First-principles data

InGa3O6 [Cm], +3.6% biaxial strain in the (100) plane
functional: vdW-DF-C09
conduction-band effective mass: 0.17 m₀

tetragonal NbCoAl2 [P4/mmm, #123]
functional: WC
remark: doubtful
magnetic moment per atom: 0.11 Bohr magnetons per atom

cubic Ba2SnTiO6 [Fm-3m, #225], ε_biax = +2% in the (001) plane
functional: rigid-ion Morse (force field)
lowest zone-centre optic mode frequency (negative when imaginary): 119.0 cm^-1

cubic BaSrZr2O6 [Fm-3m, #225]
functional: PBE
remark: doubtful
reciprocal of the direction-averaged inverse hole effective mass: 1.257 m₀

InSe, two-dimensional crystal
functional: PBE0@PBE
theoretical direct band gap: 3.149 eV

orthorhombic In2B4N3P3 [Amm2, #38]
functional: PBE+D3(BJ)
volume: 15.1 Å³ per atom

tetragonal W2CuAl5 [P4/mmm, #123], ε_biax = -1.6% in the (110) plane
functional: EAM (force field)
volume: 15.9 Å³ per atom

tetragonal MnFe2Pd9 [P4/mmm, #123]
functional: AM05
remark: doubtful: it includes the strain energy of another functional's geometry
ΔE_f: -0.10 eV/atom

orthorhombic Dy4VFe3Sn7 [Pmm2, #25]
functional: PBE
ΔE_f: -0.25 eV/atom

trigonal YAlN2 [P3m1, #156]
functional: PET-OMat-S (machine-learned potential)
lowest zone-centre optic mode frequency (negative when imaginary): 170.8 cm^-1

monoclinic Zr5TiN6 [C2/m, #12], [001] axis strained uniaxially by +3%
functional: r2SCAN+rVV10
average DOS within approximately ±0.4 eV of the Fermi level: 0.353 states/eV per atom

rhombohedral ordered Ga1.5Al0.5O3 [R3, #146], ε_biax = +3% in the (0001) plane
functional: PBE+D3(BJ)
reciprocal of the direction-averaged inverse hole effective mass: 1.651 m₀

cubic CePdSn [F-43m, #216]
functional: WC
theoretical direct band gap: 0.180 eV

TaW7 [C2/m], -2.25% biaxial strain in the (001) plane
functional: PBEsol
volume: 15.5 Å³ per atom

rhombohedral ordered Sn0.5Si0.5C [R3m, #160], (0001) biaxial strain, ε_∥ = +2.4%, ε_⊥ = 0
functional: PBEsol
⟨d_NN⟩: 1.975 angstrom
shortest C–neighbor distance in the first coordination shell: 1.863 angstrom
distance from carbon to the furthest atom in its first coordination sphere: 2.212 angstrom

tetragonal ordered CdS0.5Se0.5 [P4/mmm, #123], space group Pmm2 prior to optimization
functional: TPSS
ΔE_f: -0.51 eV/atom

Janus SnSSe [P3m1, #156]
functional: GW (G0W0 from PBE)
theoretical direct band gap: 2.124 eV

GeSi3 [R3m]
functional: PBEsol
length of lattice vector a: 3.880 angstrom
lattice constant c: 19.00 angstrom
crystallographic density D_x: 3.155 g/cm³
⟨d_NN⟩: 2.363 angstrom

ordered In0.5Ga0.5S, two-dimensional crystal, constrained to the InGaSe2 lattice
functional: PBEsol
remark: doubtful
IP: 6.21 eV

InGaSc2N4 [R3m], -1.5% biaxial strain in the (0001) plane
functional: PBE
volume: 14.0 Å³ per atom

β-Sn3N4, [0001] axis strained uniaxially by -4.5%
functional: PBE0@PBE
theoretical energy gap: 1.91 eV
expt.: unstrained Sn3N4 (γ, spinel, Fd-3m): band gap = 1.55 eV

rhombohedral ordered Mg0.5Zn0.5O [R-3m, #166]
functional: r2SCANh
remark: doubtful: it includes the strain energy of another functional's geometry
ΔE relative to the C2/m configuration: 2.426 meV per atom

tetragonal AgScO2 [I4_1/amd, #141]
functional: MACE-MPA-0+D3(BJ) (machine-learned potential)
lowest zone-centre optic mode frequency (negative when imaginary): -25.94 cm^-1

CO2 [P42/mnm], at 9 GPa
functional: LDA
relative enthalpy ΔH vs. the P6222 polymorph: 776.6 meV per atom